First-principles data

* ordered K₀.₅Na₀.₅LiO [P4/nmm, tetragonal]: r2SCAN elastic shear modulus 28 GPa, E 72 GPa